Calculations on a Ru-on-Mg substitution in anti-bixbyite magnesium nitride (site fraction 1/24) with HSE06 hybrid DFT (remark: doubtful: the result may have an error that comes from the set-up or the analysis) yield a mean dopant–neighbour distance over the 4 closest atoms of 2.147 Å.